Calculated properties

- clean monoclinic HfO₂(001) surface, Hf atom (bonded to 4 Cl, and to 2 O of the surface) of intact adsorbed HfCl4, coverage 0.95 per nm²: HSE06 ΔSCF on r2SCAN+rVV10 geometries (remark: its lab check passed, but had no case like this; the surface is metastable, as it has a lower form; partly dissociated, with a bond stretched by over 18%; its calibration, in a metal, may not carry over; a bond of the surface opens; less sure for a transition metal in a compound) core-level Hf 4f7/2 binding energy (from the vacuum level of the adsorbate-free surface, calibrated to one measured line) 22.41 eV
- cubic diamond (C), nearest-neighbor S_C–S_C pair, charge 0, C2h but nearly D3d symmetry, local vibrational mode: the only one: HSE06 at r2SCAN's lattice harmonic wavenumber 1400 cm-1